* Rh$_{5}$Ir$_{3}$(110) slab in P4/mmm, film thickness 7.6 Å: HISS computed band gap 0.0 eV
* pyrite-type GeN$_{2}$ in Pa-3, nickel at the nitrogen position, site fraction 1/16: DFT (r2SCAN) lattice constant a 4.770 Å, mean distance from the doped site to its nearest neighbour 1.740 Å, change in volume per atom 5.980 %
* NaO in P6$_{3}$/mmc: DD-r2SCANH computed widest gap near the Fermi level 6.588 eV, computed gap between filled and empty levels 6.588 eV
* Ga$_{2}$NiSc in Cmcm: DFT (PBEsol) energy of formation -0.7 eV per atom
* NiRu$_{3}$ in P-6m2: DFT (r2SCAN) lattice constant a 2.677 Å, lattice constant c 8.308 Å, density 11.65 g/cm³, mean distance to the nearest neighbour 2.579 Å, shortest distance between two atoms 2.570 Å
* AlIn$_{5}$P$_{4}$As$_{2}$ in Pm, cadmium at the aluminum position, site fraction 1/4: MACE-MPA-0 (machine-learned potential) substitution energy 0.8 eV
* Ir$_{5}$Mo$_{4}$Mg(110) slab in P4/mmm, film thickness 3.9 Å: DFT (PBEsol) surface energy 3.1 J/m²
* MgPt$_{7}$Ge$_{2}$Bi$_{2}$ in Fmmm, aluminum at the germanium position, site fraction 1/4: hybrid DFT (HSE06) density of states within about 0.4 eV of the Fermi level 0.409 states/eV per atom
* CaS$_{2}$O$_{6}$, two-dimensional crystal: DFT (PBEsol) ionization potential 8.3 eV
* Nb2RhAl3 in P63/mmc, (10-10) surface, 4.5 Å film: DFT (r2SCAN) surface energy 2.1 J/m²
* celestine (SrSO$_{4}$) in Pnma, (001) surface, film thickness 10.3 Å: HSEsol computed band gap 6.9 eV
* Ni$_{2}$PtCo$_{3}$(001) slab in I4$_{1}$/amd, film thickness 21.0 Å: DFT (PBEsol) net moment 1.2 μB per atom
* HgMgSe$_{2}$ in P2$_{1}$/m: DFT (r2SCAN) computed widest gap near the Fermi level 0.923 eV, computed gap between filled and empty levels 0.923 eV
* Ga$_{3}$V$_{2}$NbF$_{18}$ in P-1: WC (remark: doubtful: it includes the strain energy of another functional's geometry) energy of formation -2.7 eV per atom
* Rh$_{3}$MnTi$_{4}$(110) slab in P4/mmm, film thickness 6.3 Å: DFT (r2SCAN) surface energy 2.3 J/m²
* Lu$_{2}$CaO$_{4}$ in Cmcm: DFT (r2SCAN) energy of formation -3.7 eV per atom
* Rh2B in Pnma, (010) surface, 3.8 Å film: vdW-DF-cx (remark: doubtful: it includes the strain energy of another functional's geometry) surface energy 2.4 J/m²
* TaHf$_{2}$S$_{3}$Se$_{3}$ in R3, two-dimensional crystal, 1-layer slab: DFT-LDA (remark: doubtful: it includes the strain energy of another functional's geometry) energy of formation -1.3 eV per atom
* Sc4SbBi3 in P2/c, Pb substituting for Sc (next to 5 Bi and 1 Sb), 4.17% Pb: DFT (r2SCAN) density of states within about 0.4 eV of the Fermi level 0.170 states/eV per atom
* FeVSb(11-20) slab in P6$_{3}$/mmc, film thickness 8.7 Å: DFT (PBEsol) (remark: doubtful) density of states within about 0.2 eV of the Fermi level 1.035 states/eV per atom, spin polarisation near the Fermi level 14.51 %, largest spin moment on one atom 2.050 μB
* pyrite-type RuO$_{2}$: OFR2 density of states within about 0.4 eV of the Fermi level 0.538 states/eV per atom
* Mg$_{2}$AsP$_{7}$ in P1: SCAN+rVV10 (remark: doubtful: it includes the strain energy of another functional's geometry) energy of formation -0.4 eV per atom
* In$_{8}$P$_{5}$Sb$_{3}$ in Pm: revPBE0+SOC computed widest gap near the Fermi level 0.582 eV, computed gap between filled and empty levels 0.582 eV
* TaCr$_{2}$MnO$_{8}$ in Cmmm: DFT (PBEsol) (remark: not the ground state) bulk modulus 230 GPa
* Ru$_{3}$TaB in Pm-3m, neutral antisite tantalum on the ruthenium sublattice, 35-atom supercell, referenced to the pure elements: r2SCAN+rVV10 defect formation energy 1.6 eV
* Pt$_{2}$MnZr(100) slab in I4/mmm, film thickness 6.0 Å: DFT (r2SCAN) net moment 1.1 μB per atom
* Ni$_{4}$LaSi$_{2}$(101) slab in I4/mcm, film thickness 10.3 Å: DFT (r2SCAN) computed band gap 0.0 eV
* ZrBrCl in P2$_{1}$/m: HSE06+D3 volume 24 Å³ per atom
* K$_{2}$TeS$_{3}$ in P2$_{1}$/c, antimony at the tellurium position, site fraction 1/4: DFT (PBEsol) substitution energy 0.2 eV
* CoIrGe$_{2}$(110) slab in P4/mmm, film thickness 4.1 Å: PBEsol+SOC work function 5.0 eV
* Zr$_{2}$Se$_{3}$ in R-3: DFT (r2SCAN) density 5.869 g/cm³, mean distance to the nearest neighbour 2.716 Å, lattice constant a 6.541 Å, lattice constant c 19.21 Å, mean distance from Zr to its 6 nearest neighbours 2.727 Å
* SnGeSc4Te8 in C222: DFT (r2SCAN) mean electron mass 0.48 electron masses